According to rev-vdW-DF2//r²SCAN+rVV10, the reaction BH3(g) + Cl* → BH2* + HCl(g) (exchange with a surface group; the two bonds swap partners) at a surface Si atom on Cl-passivated Si(001)-2×1 (2.36 nm² cell) (remark: not checked against measurements) has an E(TS) − E(adsorbed reactants) of 1.61 eV, a saddle-point energy relative to the reactant asymptote of 1.39 eV, an E_a,rev (from adsorbed products) of 1.17 eV and an overall barrier height including desorption, max(E_j − E_i) over all states i and later states j of 1.61 eV.

At the optB88-vdW//r²SCAN+rVV10 level, the reaction WF5* + H2 → WHF4* + HF on model SiOCH surface (methylated a-SiO₂, 2.8 Si-CH₃ and 1.4 OH per nm²) bearing O-WF₅* formed from O-H* and WF₆ with release of HF (1.45 nm² cell) (remark: not checked against measurements; one patch of a glass that a learned potential made; the slab may have a lower form) shows an E_TS − E_IS, with the adsorbed state as initial state (IS) of 1.87 eV, a ΔE‡ relative to the separated reactants of 1.73 eV, a ΔE_rxn (separated reactants → adsorbed products) of 1.36 eV, an E(separated products) − E(separated reactants) of 1.67 eV and a byproduct desorption energy, E_des of 0.31 eV.